Relaxed structures from a DFT study of As on Ga's site near the interface of Al2O3 on As-terminated In0.5Ga0.5As(001)

They can include metastable forms and reference structures, such as a clean host or a free molecule. Learned potentials proposed many of the starting structures, and made any amorphous part.

A periodic cell (Al58As57Ga23H4In24O81, charge +2), relaxed in r2SCAN:
247
Lattice="11.849 0 0 0 11.7451 0 -0.5169 -0.4714 31.2563" pbc="T T T"
As 0.847 0.695 0.19
As 7.897 2.019 0.225
As 4.054 4.743 0.166
As 8.069 7.64 0.248
As 10.647 4.836 0.367
H 5.168 5.754 0.384
As 0.653 6.505 0.452
As 3.442 9.306 0.627
As 9.587 9.569 0.598
In 11.82 2.774 1.492
In 5.604 2.954 1.515
In 5.774 8.653 1.532
Ga 2.559 11.402 1.552
Ga 8.504 11.627 1.551
Ga 9.016 5.893 1.842
Ga 2.57 5.722 1.902
In 11.672 8.545 1.921
As 10.038 1.284 2.933
As 3.972 1.36 2.896
As 7.3 4.374 3.008
As 4.179 7.157 3.191
As 7.299 10.125 3.177
As 1.378 4.083 3.306
As 1.355 10.115 3.318
As 10.086 7.225 3.555
As 7.903 2.107 3.897
In 5.38 11.439 4.271
Ga 2.816 2.718 4.704
In 5.723 5.701 4.728
Ga 2.758 8.579 4.689
In 11.563 11.651 4.672
In 11.594 5.503 4.789
Ga 8.632 8.709 4.838
As 4.115 10.137 6.149
As 1.394 1.319 6.156
As 4.188 4.177 6.169
As 1.393 7.088 6.174
As 7.299 7.187 6.23
As 10.06 10.186 6.204
As 8.298 2.267 6.27
As 9.937 4.152 6.492
Ga 2.802 -0.103 7.631
In 5.936 2.919 7.643
Ga 2.852 5.73 7.631
In -0.125 8.681 7.642
Ga 8.957 0.008 7.715
In 5.791 8.766 7.67
In -0.041 2.82 7.789
Ga 8.677 5.824 7.818
As 4.284 1.348 9.03
As 4.184 7.236 9.07
As 1.475 10.159 9.105
As 7.412 10.31 9.052
As 1.527 4.345 9.163
As 10.107 7.288 9.162
As 10.211 1.382 9.261
As 7.347 4.368 9.276
Ga 2.916 2.838 10.543
In 5.811 -0.087 10.63
Ga 8.77 2.864 10.64
In -0.169 5.758 10.617
Ga 2.822 8.656 10.565
Ga 8.746 8.81 10.592
In -0.065 -0.156 10.677
In 5.693 5.838 10.69
As 1.506 1.434 12.012
As 1.423 7.226 12.04
As 7.362 7.317 12.035
As 4.242 10.083 11.999
As 7.404 1.434 12.074
As 4.173 4.275 12.118
As 10.137 4.262 12.107
As 10.126 10.201 12.109
Ga 2.869 -0.128 13.332
Ga 8.702 5.776 13.441
Ga 8.809 0.027 13.539
Ga 2.705 5.708 13.524
In -0.092 2.82 13.632
In 5.85 2.882 13.618
In -0.14 8.68 13.569
In 5.802 8.696 13.649
As 4.188 1.278 14.815
As 1.479 10.298 14.833
As 4.05 7.153 14.947
As 10.011 7.181 14.916
As 7.461 10.32 14.933
As 7.363 4.477 15.079
As 10.18 1.385 15.166
As 1.429 4.293 15.17
Ga 2.886 8.893 16.289
In 5.664 -0.159 16.408
Ga 2.818 2.555 16.421
Ga 8.823 8.824 16.357
Ga 8.744 2.982 16.486
In 11.561 5.814 16.525
In -0.05 -0.201 16.64
In 5.54 5.751 16.606
As 0.804 8.004 17.515
As 6.617 8 17.513
H 8.459 0.371 17.735
As 2.164 0.613 17.789
As 7.353 1.41 17.762
As 4.588 3.539 17.761
As 4.703 9.629 17.873
As 10.693 9.499 17.957
As 10 4.525 18.241
H 1.147 7.732 18.966
Al 3.007 3.958 19.433
O 9.593 -0.25 19.724
O 1.401 4.663 19.735
O 6.868 5.898 19.811
O -0.008 1.953 19.945
Al -0.166 3.74 19.854
Al 6.913 7.847 19.91
Al 8.623 5.714 19.962
Al 1.573 1.06 20.08
Al 7.456 1.759 20.196
O 6.93 9.616 20.188
O 4.499 0.357 20.304
O 8.767 7.485 20.387
Al 10.394 1.044 20.479
O 9.133 2.336 20.501
Al 8.317 10.673 20.51
O 3.81 5.164 20.558
Al 5.609 10.822 20.603
O 2.736 2.508 20.656
O 6.078 2.806 20.696
Al 4.489 1.964 20.767
O 7.11 0.175 20.929
Al 5.465 5.748 20.866
Al 2.116 5.842 21.031
O 5.443 7.515 21.074
O 1.139 -0.121 21.27
O 2.618 7.519 21.395
O 11.138 3.86 21.576
O 8.733 4.958 21.587
O 0.369 6.391 21.581
Al 9.838 8.245 21.647
O -0.316 8.895 21.83
O 9.117 9.868 21.868
Al 9.328 3.323 21.995
Al 4.128 8.317 21.993
O 4.717 10.034 21.995
O 10.487 0.732 22.258
Al 6.167 3.334 22.449
O 6.231 5.132 22.397
Al 1.064 7.85 22.378
Al 0.646 10.4 22.354
O 4.403 2.653 22.498
O 1.967 4.76 22.49
O 7.781 2.546 22.615
Al 0.167 4.993 22.613
Al 2.692 3.191 22.714
Al 7.917 5.9 22.903
O 9.279 7.161 22.976
O 1.92 9.391 23.025
Al 9.73 10.849 23.199
Al 11.395 1.837 23.318
O 1.227 2.402 23.292
Al 4.78 10.97 23.555
O 5.878 0.737 23.724
O 10.082 2.991 23.655
O 4.088 7.712 23.701
O 11.404 10.73 23.803
O 8.461 0.015 23.99
Al 7.463 1.47 23.984
O 3.518 0.505 24.097
O 1.216 7.284 24.081
O 7.08 7.055 24.216
O 6.11 3.142 24.302
O 11.426 5.162 24.303
Al 4.62 1.932 24.402
O 8.301 4.85 24.365
O 6.12 9.999 24.352
Al 2.57 8.555 24.542
O 9.05 9.433 24.523
O 3.203 3.287 24.598
Al 8.797 7.714 24.608
Al 5.383 7.182 24.763
O 3.752 9.958 24.834
Al 9.941 4.285 24.873
Al 7.703 10.441 24.94
O -0.069 1.403 25.01
Al 6.667 4.628 25.083
Al 1.506 2.384 25.186
O 5.102 5.476 25.247
Al 0.808 6.054 25.308
Al -0.146 -0.292 25.38
Al 3 -0.309 25.646
O 7.894 1.651 25.781
Al 3.593 4.604 25.775
O 2.47 5.89 25.928
O 1.335 10.73 25.929
O 9.546 6.956 25.953
Al 5.301 9.842 25.967
O 4.925 1.945 26.235
O 0.963 3.683 26.219
O 2.431 1.289 26.262
O 5.315 8.084 26.302
O 2.217 8.426 26.304
O 9.848 3.444 26.423
O 10.302 0.01 26.468
Al 9.529 1.648 26.558
O 7.093 10.253 26.581
Al 6.544 2.315 26.717
O 6.799 4.078 26.73
O 0.289 6.668 26.915
O 4.384 11.09 26.871
Al 10.584 7.526 27.214
O 11.131 9.221 27.256
Al 1.122 9.536 27.322
O 3.505 3.836 27.421
Al 2.15 6.975 27.445
Al 3.49 2.017 27.494
Al 1.081 3.63 27.955
Al 5.202 7.605 28.028
Al 10.604 10.797 27.971
O 3.824 6.518 28.235
Al 7.66 10.011 28.245
O 9.364 1.911 28.339
Al 9.675 3.69 28.255
Al 6.732 4.81 28.327
O 6.882 2.018 28.396
O 6.573 6.546 28.403
O 8.339 8.451 28.407
O 0.445 11.1 28.37
O 1.828 2.11 28.605
O 1.759 8.423 28.647
Al 4.729 11.199 28.627
O 11.33 4.094 28.663
O 8.443 4.879 28.746
O 1.677 5.26 28.683
O 9.033 11.091 28.716
O 10.31 6.745 28.81
O 4.694 9.138 28.785
O 4.423 1.318 28.873
Al 3.593 4.876 28.93
Al 8.407 6.818 29.043
O 6.525 11.176 28.997
Al 7.991 0.798 29.154
O 5.394 4.078 29.212
O 2.959 11.018 29.201
Al 1.533 0.438 29.316
Al -0.087 5.738 29.263
Al 5.642 2.33 29.644
Al 3.045 9.248 29.566
H 9.511 9.269 30.427

A periodic cell (Al58As57Ga23H4In24O81, charge +1, net moment 1 μB), relaxed in r2SCAN:
247
Lattice="11.849 0 0 0 11.7451 0 -0.5169 -0.4714 31.2563" pbc="T T T"
As 0.983 0.738 0.225
As 7.93 2.077 0.222
As 4.12 4.685 0.188
As 8.141 7.81 0.208
As 10.681 4.882 0.362
H 5.22 5.716 0.386
As 0.693 6.551 0.438
As 9.615 9.752 0.629
As 3.968 9.905 0.653
In 0.033 2.8 1.504
Ga 8.472 0.023 1.723
In 5.718 2.926 1.661
In 5.967 8.654 1.722
Ga 9.037 6.061 1.775
Ga 2.652 11.672 1.767
Ga 2.595 5.697 1.864
In 11.689 8.628 1.877
As 10.143 1.377 3.019
As 7.353 4.583 2.975
As 4.189 1.356 3.142
As 4.134 7.224 3.131
As 1.408 4.158 3.325
As 1.406 10.152 3.287
As 7.297 10.242 3.304
As 10.163 7.305 3.524
As 9.529 3.671 3.792
Ga 2.874 2.802 4.71
In 5.707 5.773 4.724
Ga 2.83 8.7 4.701
In 11.598 11.641 4.727
In 5.765 0.01 4.843
Ga 8.72 8.802 4.795
In 11.754 5.708 4.881
As 7.516 1.492 6.049
As 1.46 1.316 6.128
As 4.212 4.225 6.207
As 9.989 4.232 6.197
As 1.51 7.245 6.209
As 7.29 7.288 6.156
As 4.144 10.18 6.165
As 10.05 10.219 6.267
Ga 8.57 -0.048 7.621
In 5.839 2.683 7.627
In 11.671 2.719 7.626
Ga 2.819 5.713 7.64
Ga 8.596 5.782 7.641
In 5.71 8.719 7.69
In 11.675 8.684 7.664
Ga 2.768 11.595 7.663
As 4.143 1.325 9.11
As 10.036 1.315 9.093
As 1.389 4.274 9.057
As 7.297 4.287 9.118
As 4.135 7.184 9.105
As 10.034 7.201 9.086
As 1.412 10.147 9.137
As 7.334 10.174 9.129
Ga 2.763 2.809 10.538
Ga 8.726 2.837 10.535
In 5.743 -0.126 10.626
In 11.639 -0.124 10.585
In 5.693 5.732 10.617
In 11.613 5.703 10.56
Ga 2.766 8.627 10.574
Ga 8.683 8.7 10.588
As 1.38 1.389 12.006
As 7.365 1.415 12.026
As 1.354 7.17 12.013
As 7.302 7.221 12.033
As 4.176 10.053 12.014
As 4.103 4.236 12.072
As 10.073 4.212 12.068
As 10.07 10.156 12.063
Ga 2.782 -0.156 13.318
Ga 8.653 5.71 13.427
Ga 8.75 -0.019 13.491
Ga 2.659 5.671 13.497
In -0.195 8.651 13.531
In -0.171 2.79 13.622
In 5.786 2.838 13.568
In 5.747 8.638 13.621
As 4.13 1.244 14.797
As 1.422 10.249 14.832
As 3.997 7.109 14.947
As 9.964 7.138 14.892
As 7.409 10.272 14.902
As 7.31 4.416 15.066
As 10.121 1.333 15.152
As 1.382 4.249 15.156
Ga 8.778 8.782 16.33
Ga 2.841 8.854 16.289
In 5.613 -0.208 16.376
Ga 2.774 2.519 16.417
Ga 8.691 2.922 16.468
In 11.52 5.783 16.5
In -0.099 -0.239 16.631
In 5.511 5.713 16.591
As 0.751 7.97 17.516
As 6.576 7.968 17.513
H 8.413 0.313 17.726
As 2.118 0.58 17.792
As 7.31 1.355 17.759
As 4.554 3.498 17.768
As 10.637 9.459 17.946
As 4.664 9.598 17.877
As 9.976 4.495 18.239
H 1.081 7.685 18.968
Al 2.992 3.955 19.435
O 9.587 -0.252 19.734
O 1.39 4.662 19.748
O 6.866 5.888 19.821
Al -0.179 3.736 19.853
Al 6.907 7.836 19.906
O -0.01 1.949 19.964
Al 8.622 5.7 19.96
Al 1.569 1.049 20.086
Al 7.458 1.736 20.18
O 6.927 9.606 20.188
O 4.501 0.357 20.307
O 8.764 7.474 20.394
Al 10.391 1.038 20.486
O 9.127 2.324 20.511
Al 8.315 10.661 20.514
O 3.806 5.161 20.56
Al 5.604 10.815 20.598
Al 4.498 1.974 20.736
O 2.73 2.506 20.672
O 6.099 2.799 20.695
O 7.108 0.162 20.94
Al 5.463 5.741 20.873
Al 2.115 5.841 21.039
O 5.443 7.507 21.087
O 1.149 -0.126 21.291
O 2.618 7.515 21.416
O 11.136 3.855 21.582
O 8.733 4.948 21.59
O 0.371 6.388 21.604
Al 9.844 8.237 21.645
O -0.309 8.889 21.85
O 9.123 9.861 21.872
Al 9.329 3.314 22.002
Al 4.132 8.311 22.006
O 4.715 10.03 21.999
O 10.494 0.723 22.267
Al 6.177 3.324 22.449
O 6.233 5.125 22.404
Al 1.069 7.841 22.409
Al 0.657 10.392 22.37
O 4.417 2.645 22.489
O 1.974 4.753 22.495
O 7.79 2.542 22.635
Al 0.174 4.979 22.619
Al 2.702 3.178 22.688
Al 7.923 5.894 22.903
O 9.29 7.152 22.976
O 1.922 9.382 23.055
Al 9.743 10.849 23.199
Al 11.408 1.83 23.322
O 1.238 2.402 23.289
Al 4.787 10.965 23.559
O 5.888 0.728 23.744
O 10.093 2.981 23.662
O 4.097 7.709 23.716
O 11.414 10.729 23.817
O 8.47 0.007 23.995
Al 7.472 1.463 23.996
O 3.527 0.5 24.102
O 1.23 7.274 24.113
O 7.094 7.053 24.218
O 6.113 3.139 24.306
O 11.437 5.152 24.309
O 6.127 9.983 24.347
Al 4.63 1.931 24.407
O 8.312 4.846 24.368
O 9.06 9.425 24.528
O 3.22 3.286 24.596
Al 8.815 7.704 24.609
Al 2.578 8.546 24.573
Al 5.399 7.178 24.768
O 3.761 9.955 24.849
Al 9.95 4.279 24.878
Al 7.71 10.43 24.933
O -0.04 1.403 25.013
Al 6.68 4.619 25.086
Al 1.53 2.391 25.179
O 5.121 5.473 25.256
Al 0.828 6.021 25.328
Al -0.125 -0.29 25.39
Al 3.015 -0.308 25.656
O 7.905 1.65 25.791
Al 3.612 4.6 25.779
O 2.5 5.896 25.941
O 9.577 6.946 25.946
O 1.353 10.73 25.95
Al 5.315 9.84 25.969
O 4.938 1.949 26.244
O 0.993 3.708 26.204
O 2.449 1.296 26.264
O 5.333 8.081 26.307
O 9.863 3.442 26.429
O 2.242 8.428 26.35
O 10.323 0.018 26.475
Al 9.537 1.649 26.574
O 7.1 10.263 26.575
Al 6.557 2.314 26.731
O 6.821 4.077 26.735
O 0.31 6.666 26.923
O 4.409 11.095 26.873
Al 10.602 7.529 27.214
O 11.158 9.223 27.265
O 3.52 3.838 27.429
Al 1.143 9.541 27.353
Al 3.508 2.021 27.503
Al 2.164 6.954 27.472
Al 1.111 3.644 27.947
Al 5.222 7.597 28.03
Al 10.621 10.798 27.975
Al 7.683 10.016 28.233
Al 9.697 3.695 28.269
Al 6.762 4.819 28.33
O 3.848 6.512 28.258
O 8.39 8.462 28.346
O 9.379 1.919 28.353
O 6.893 2.008 28.404
O 6.603 6.557 28.408
O 0.456 11.105 28.394
O 1.847 2.118 28.593
O 11.359 4.095 28.648
Al 4.754 11.214 28.628
O 8.469 4.894 28.747
O 1.701 5.269 28.685
O 1.774 8.413 28.702
O 9.047 11.103 28.708
O 10.331 6.75 28.808
O 4.708 9.123 28.787
O 4.442 1.322 28.889
Al 3.626 4.865 28.954
Al 8.44 6.848 29.037
O 6.543 11.164 29.003
Al 8.005 0.801 29.176
O 5.425 4.083 29.208
O 2.972 11.01 29.163
Al 1.561 0.451 29.323
Al -0.079 5.733 29.282
Al 3.072 9.254 29.556
Al 5.665 2.338 29.673
H 9.523 9.503 30.46

A periodic cell (Al58As57Ga23H4In24O81, charge +1, net moment 1 μB), relaxed in r2SCAN:
247
Lattice="11.849 0 0 0 11.7451 0 -0.5169 -0.4714 31.2563" pbc="T T T"
As 7.929 2.07 0.212
As 4.099 4.714 0.16
As 8.149 7.774 0.231
As 0.919 0.764 0.257
H 5.17 5.781 0.328
As 10.621 4.891 0.383
As 0.651 6.54 0.443
As 9.609 9.747 0.612
As 4.016 9.987 0.633
In 11.799 2.845 1.54
Ga 8.47 0.033 1.692
In 5.788 3.134 1.707
In 5.972 8.635 1.679
Ga 2.651 11.713 1.74
Ga 2.581 5.71 1.833
Ga 8.931 5.965 1.84
In 11.674 8.627 1.861
As 10.127 1.338 3.067
As 4.191 1.449 3.057
As 7.544 4.393 3.124
As 4.137 7.224 3.096
As 1.483 10.097 3.234
As 1.448 4.126 3.297
As 7.354 10.192 3.267
As 10.138 7.294 3.485
In 5.821 5.737 4.523
In 11.689 11.577 4.641
In 5.681 11.668 4.601
Ga 2.897 2.779 4.731
In 11.739 5.665 4.722
Ga 2.854 8.653 4.686
Ga 8.74 8.758 4.836
As 9.537 2.014 5.415
As 1.456 1.322 6.13
As 4.246 4.31 6.112
As 7.274 7.257 6.135
As 4.165 10.181 6.149
As 7.331 1.267 6.214
As 10.059 4.304 6.227
As 1.482 7.183 6.159
As 10.123 10.193 6.238
Ga 2.852 5.73 7.603
Ga 8.617 5.815 7.639
In -0.123 8.657 7.649
Ga 2.793 11.617 7.632
In -0.104 2.813 7.668
In 5.783 2.875 7.66
In 5.738 8.713 7.66
Ga 8.707 11.571 7.726
As 4.202 1.324 9.087
As 10.103 1.337 9.097
As 1.494 4.297 9.1
As 7.364 4.312 9.142
As 4.16 7.195 9.087
As 10.078 7.2 9.091
As 1.457 10.145 9.114
As 7.353 10.124 9.162
In -0.157 -0.132 10.579
In 5.785 -0.12 10.63
Ga 2.836 2.808 10.553
Ga 8.765 2.815 10.553
In 11.66 5.702 10.563
In 5.719 5.752 10.613
Ga 2.799 8.633 10.566
Ga 8.732 8.678 10.613
As 1.426 1.39 12
As 7.395 1.415 12.039
As 1.389 7.18 12.014
As 7.334 7.215 12.046
As 4.209 10.058 12.008
As 4.156 4.244 12.084
As 10.11 4.211 12.066
As 10.11 10.163 12.064
Ga 2.816 -0.155 13.319
Ga 8.685 5.702 13.436
Ga 8.786 -0.019 13.498
Ga 2.689 5.676 13.497
In -0.162 8.654 13.535
In -0.137 2.787 13.62
In 5.822 2.844 13.587
In 5.777 8.646 13.623
As 4.156 1.249 14.8
As 1.45 10.256 14.831
As 4.025 7.116 14.943
As 9.992 7.143 14.891
As 7.437 10.277 14.906
As 7.341 4.42 15.078
As 10.148 1.339 15.155
As 1.406 4.255 15.152
Ga 8.803 8.784 16.333
Ga 2.865 8.857 16.285
In 5.638 -0.201 16.379
Ga 2.794 2.525 16.416
Ga 8.717 2.927 16.481
In 11.541 5.783 16.504
In -0.074 -0.235 16.631
In 5.529 5.719 16.595
As 0.776 7.971 17.514
As 6.597 7.974 17.513
H 8.427 0.32 17.74
As 2.135 0.587 17.794
As 7.326 1.363 17.764
As 4.563 3.511 17.77
As 10.663 9.463 17.946
As 4.681 9.602 17.87
As 9.981 4.504 18.241
H 1.11 7.692 18.966
Al 2.99 3.957 19.436
O 9.587 -0.258 19.737
O 1.386 4.662 19.746
O 6.859 5.892 19.821
Al -0.181 3.736 19.856
Al 6.904 7.839 19.91
O -0.017 1.948 19.96
Al 8.616 5.704 19.963
Al 1.563 1.05 20.086
Al 7.449 1.742 20.191
O 6.921 9.609 20.193
O 4.496 0.355 20.309
O 8.76 7.477 20.392
Al 10.386 1.037 20.49
O 9.122 2.325 20.512
Al 8.311 10.663 20.518
O 3.799 5.164 20.56
Al 5.601 10.817 20.609
Al 4.486 1.969 20.749
O 2.724 2.506 20.666
O 6.083 2.799 20.698
O 7.104 0.164 20.943
Al 5.455 5.744 20.873
Al 2.107 5.843 21.039
O 5.434 7.511 21.086
O 1.139 -0.127 21.286
O 2.61 7.518 21.414
O 11.128 3.857 21.581
O 8.723 4.951 21.592
O 0.362 6.39 21.6
Al 9.835 8.238 21.649
O -0.319 8.891 21.848
O 9.114 9.861 21.876
Al 9.319 3.316 22.004
Al 4.122 8.312 22.009
O 4.705 10.032 22.003
O 10.486 0.724 22.269
O 6.222 5.127 22.402
Al 1.06 7.845 22.405
Al 0.643 10.396 22.371
O 4.402 2.647 22.493
Al 6.162 3.327 22.452
O 1.963 4.757 22.494
O 7.776 2.543 22.631
Al 0.163 4.983 22.619
Al 2.69 3.183 22.701
Al 7.909 5.895 22.906
O 9.275 7.155 22.977
O 1.911 9.386 23.053
Al 9.726 10.842 23.211
Al 11.394 1.833 23.326
O 1.223 2.406 23.291
Al 4.769 10.966 23.566
O 5.871 0.731 23.742
O 10.08 2.985 23.662
O 4.083 7.711 23.717
O 11.4 10.727 23.82
O 8.453 0.01 23.994
Al 7.455 1.466 23.997
O 3.511 0.502 24.107
O 1.215 7.279 24.108
O 7.078 7.056 24.216
O 6.099 3.139 24.305
O 11.421 5.157 24.306
Al 4.615 1.931 24.413
O 8.295 4.847 24.369
O 6.109 9.987 24.352
O 9.043 9.43 24.527
O 3.204 3.288 24.598
Al 8.796 7.708 24.609
Al 2.562 8.548 24.576
Al 5.384 7.18 24.771
Al 9.936 4.283 24.881
O 3.743 9.956 24.853
Al 7.691 10.435 24.938
O -0.055 1.402 25.014
Al 6.664 4.618 25.091
Al 1.512 2.392 25.185
O 5.105 5.473 25.256
Al 0.808 6.031 25.325
Al -0.142 -0.29 25.394
Al 2.997 -0.306 25.664
O 7.886 1.65 25.791
Al 3.593 4.603 25.783
O 2.478 5.897 25.937
O 9.556 6.948 25.945
Al 5.298 9.842 25.976
O 1.334 10.734 25.96
O 4.92 1.952 26.247
O 0.969 3.705 26.207
O 2.432 1.298 26.268
O 5.316 8.082 26.308
O 9.845 3.444 26.429
O 2.22 8.429 26.352
O 10.302 0.018 26.472
Al 9.517 1.651 26.575
O 7.082 10.264 26.578
Al 6.539 2.312 26.738
O 6.805 4.075 26.738
O 0.287 6.673 26.915
O 4.39 11.098 26.877
Al 10.579 7.529 27.216
O 11.136 9.225 27.264
O 3.494 3.838 27.429
Al 1.12 9.541 27.359
Al 3.486 2.021 27.511
Al 2.138 6.953 27.474
Al 1.087 3.647 27.95
Al 5.198 7.597 28.032
Al 10.594 10.798 27.974
Al 7.658 10.014 28.239
Al 9.675 3.695 28.272
Al 6.741 4.819 28.334
O 3.825 6.512 28.25
O 8.367 8.46 28.347
O 9.363 1.919 28.35
O 6.875 2.003 28.408
O 6.578 6.557 28.413
O 0.422 11.108 28.406
O 1.819 2.119 28.599
Al 4.729 11.217 28.635
O 11.335 4.095 28.654
O 8.449 4.894 28.748
O 1.673 5.278 28.677
O 1.749 8.415 28.707
O 9.022 11.102 28.707
O 10.311 6.75 28.81
O 4.676 9.125 28.781
O 4.42 1.323 28.893
Al 3.604 4.868 28.949
Al 8.416 6.848 29.045
O 6.515 11.157 29.006
Al 7.991 0.803 29.185
O 5.405 4.076 29.201
O 2.933 11.019 29.16
Al 1.518 0.458 29.335
Al -0.103 5.731 29.29
Al 3.046 9.262 29.557
Al 5.648 2.333 29.683
H 9.524 9.47 30.441

A periodic cell (Al58As57Ga23H4In24O81, charge -1, net moment 1 μB), relaxed in r2SCAN:
247
Lattice="11.849 0 0 0 11.7451 0 -0.5169 -0.4714 31.2563" pbc="T T T"
As 8.29 7.837 0.179
As 0.988 0.699 0.282
As 7.81 1.903 0.283
As 10.647 4.779 0.393
H 5.148 5.241 0.368
As 0.675 6.436 0.479
As 3.568 9.345 0.636
As 9.762 9.745 0.586
In 11.775 2.708 1.6
In 5.83 8.384 1.571
Ga 2.808 11.489 1.599
Ga 8.449 11.599 1.678
Ga 2.628 5.513 1.784
Ga 9.098 6.036 1.796
In -0.021 8.612 1.856
As 6.815 5.395 2.247
In 6.473 2.838 2.434
As 4.278 1.359 3.036
As 10.024 1.202 3.11
As 3.99 7.128 3.191
As 7.239 10.001 3.181
As 1.42 4.027 3.324
As 1.458 10.189 3.3
As 10.247 7.31 3.491
As 8.444 2.523 4.463
In 5.736 5.795 4.612
In 5.604 11.47 4.601
Ga 2.92 2.668 4.675
Ga 2.693 8.583 4.675
In 11.626 11.574 4.714
In 11.698 5.564 4.77
Ga 8.698 8.694 4.752
As 7.317 1.085 6.135
As 1.469 1.265 6.148
As 4.268 4.18 6.115
As 10.014 4.16 6.194
As 1.434 7.089 6.199
As 7.344 7.173 6.171
As 4.098 10.025 6.169
As 10.097 10.094 6.227
In 5.825 2.719 7.608
In 11.717 2.755 7.605
Ga 2.863 5.646 7.587
Ga 8.721 5.703 7.627
In 5.759 8.634 7.648
Ga 2.787 11.527 7.63
In 11.697 8.576 7.658
Ga 8.769 11.533 7.677
As 4.19 1.258 9.084
As 10.111 1.292 9.091
As 1.469 4.225 9.075
As 7.358 4.232 9.104
As 4.166 7.125 9.084
As 10.055 7.16 9.135
As 1.434 10.076 9.121
As 7.359 10.111 9.125
Ga 2.823 2.755 10.529
Ga 8.75 2.77 10.53
In 11.665 5.651 10.545
In 5.726 5.674 10.585
Ga 2.798 8.571 10.551
Ga 8.709 8.656 10.602
In -0.163 11.564 10.57
In 5.781 11.574 10.611
As 1.418 1.345 12
As 7.389 1.37 12.034
As 1.387 7.127 12.015
As 7.315 7.172 12.034
As 4.202 10.013 12.001
As 4.143 4.195 12.076
As 10.102 4.166 12.056
As 10.094 10.132 12.068
Ga 2.813 -0.194 13.313
Ga 8.682 5.668 13.415
Ga 8.78 -0.047 13.497
Ga 2.689 5.631 13.493
In -0.168 8.617 13.513
In -0.144 2.75 13.609
In 5.816 2.806 13.571
In 5.765 8.604 13.61
As 4.151 1.217 14.801
As 1.435 10.222 14.823
As 4.012 7.085 14.944
As 9.983 7.112 14.879
As 7.426 10.246 14.899
As 7.333 4.393 15.068
As 10.137 1.318 15.163
As 1.397 4.217 15.155
Ga 2.857 8.836 16.275
Ga 8.794 8.755 16.319
In 5.638 -0.227 16.379
Ga 2.791 2.49 16.421
Ga 8.707 2.912 16.483
In 11.534 5.763 16.493
In 5.53 5.701 16.585
In -0.082 11.486 16.625
As 0.76 7.955 17.513
As 6.588 7.962 17.513
H 8.421 0.317 17.763
As 2.119 0.558 17.8
As 7.316 1.357 17.782
As 4.556 3.508 17.767
As 10.645 9.441 17.935
As 4.663 9.583 17.865
As 9.97 4.524 18.257
H 1.085 7.665 18.965
Al 2.996 3.984 19.433
O 9.616 -0.214 19.745
O 1.395 4.699 19.742
O 6.871 5.925 19.831
Al -0.178 3.783 19.866
Al 6.913 7.877 19.909
O -0.012 1.997 19.957
Al 8.625 5.74 19.986
Al 1.561 1.09 20.08
Al 7.458 1.776 20.209
O 6.939 9.655 20.176
O 4.536 0.394 20.308
O 8.765 7.52 20.4
Al 10.399 1.086 20.507
O 9.125 2.366 20.532
O 3.81 5.206 20.54
Al 8.336 10.703 20.515
O 2.735 2.524 20.612
Al 5.635 10.864 20.638
O 6.094 2.831 20.709
Al 4.487 2.009 20.751
Al 5.463 5.785 20.875
O 7.135 0.198 20.97
Al 2.121 5.885 21.025
O 5.446 7.555 21.081
O 1.121 -0.074 21.29
O 2.627 7.564 21.389
O 11.135 3.902 21.591
O 8.728 4.993 21.617
O 0.377 6.431 21.58
Al 9.836 8.284 21.662
O -0.316 8.935 21.832
O 9.12 9.911 21.886
Al 9.321 3.357 22.031
Al 4.134 8.36 22.006
O 4.727 10.077 22.011
O 10.491 0.783 22.286
O 6.219 5.167 22.402
Al 1.075 7.9 22.367
Al 0.632 10.446 22.377
O 4.394 2.708 22.482
Al 6.163 3.367 22.464
O 1.983 4.816 22.49
Al 0.177 5.034 22.621
O 7.78 2.587 22.659
Al 2.712 3.261 22.778
Al 7.902 5.935 22.934
O 9.273 7.202 22.984
O 1.926 9.443 23.019
Al 9.711 10.897 23.234
Al 11.404 1.892 23.339
O 1.227 2.487 23.301
Al 4.774 11.02 23.579
O 10.089 3.043 23.686
O 4.091 7.75 23.706
O 5.871 0.786 23.758
O 11.388 10.754 23.826
O 8.458 0.088 24.031
O 3.516 0.56 24.115
Al 7.439 1.542 24.057
O 1.226 7.342 24.06
O 7.073 7.117 24.2
O 6.1 3.18 24.31
O 11.423 5.22 24.298
O 8.286 4.889 24.398
O 6.117 10.049 24.359
Al 4.624 1.977 24.466
O 9.031 9.491 24.52
O 3.22 3.341 24.618
Al 8.784 7.768 24.613
Al 2.57 8.603 24.556
Al 5.382 7.21 24.775
O 3.749 10.007 24.835
Al 9.945 4.342 24.914
O -0.024 1.416 24.995
Al 7.69 10.501 24.957
Al 6.668 4.627 25.146
Al 1.506 2.423 25.209
O 5.114 5.505 25.276
Al 0.8 6.135 25.294
Al -0.152 -0.26 25.408
Al 3.004 -0.26 25.671
Al 3.585 4.657 25.823
O 7.833 1.686 25.869
O 2.458 5.941 25.907
O 9.546 6.997 25.934
O 1.343 10.779 25.941
Al 5.302 9.88 25.985
O 0.946 3.726 26.213
O 2.448 1.343 26.272
O 4.923 2.028 26.286
O 5.315 8.122 26.297
O 2.231 8.475 26.315
O 10.297 0.091 26.484
O 9.834 3.483 26.452
Al 9.477 1.701 26.627
O 7.087 10.29 26.585
O 6.811 4.108 26.791
O 0.266 6.788 26.84
Al 6.516 2.35 26.886
O 4.4 11.148 26.864
Al 10.555 7.608 27.217
O 11.133 9.305 27.23
Al 1.127 9.587 27.342
O 3.438 3.895 27.458
Al 2.112 7.003 27.47
Al 3.456 2.075 27.553
Al 1.099 3.711 27.954
Al 5.189 7.647 28.034
Al 10.602 10.86 27.99
O 3.818 6.559 28.223
Al 7.691 10.048 28.241
Al 9.677 3.743 28.323
O 8.465 8.506 28.275
O 9.324 1.975 28.388
Al 6.746 4.894 28.379
O 6.594 6.639 28.409
O 0.435 11.166 28.385
O 6.832 2.089 28.568
O 1.795 2.153 28.595
O 1.62 5.403 28.619
Al 4.728 11.25 28.638
O 11.344 4.132 28.672
O 1.749 8.475 28.658
O 9.027 11.162 28.718
O 8.464 4.967 28.757
O 10.358 6.799 28.806
O 4.686 9.193 28.752
O 4.411 1.351 28.883
Al 3.591 4.94 29.005
O 6.532 11.196 28.988
Al 8.463 6.917 29.064
Al 7.953 0.839 29.244
O 5.392 4.164 29.201
O 2.944 11.053 29.171
Al -0.095 5.768 29.33
Al 1.53 0.489 29.358
Al 3.048 9.293 29.582
Al 5.497 2.422 29.836
H 9.693 9.607 30.446
As 3.44 3.907 31.246
